Calculated properties

Calculations on orthorhombic dicalcium germanide with r2SCAN meta-GGA yield a net magnetization of 0.0 μB per atom.

With RPBE harmonic vibrations, we obtain for Pd3Au on Pd(111) at 120 °C and +1.5% strain a metal–CO stretching wavenumber at the top site of 432 cm⁻¹ and a stretching frequency ν(C–O) for top-site CO of 2060 cm⁻¹.

With HSE06 hybrid DFT, we obtain for cadmium hexafluorozirconate [R-3] a computed energy band gap of 8.1 eV.

Calculations on ZrCu4In [F-43m] with r2SCAN meta-GGA yield a mean atomic volume of 15 Å^3/atom.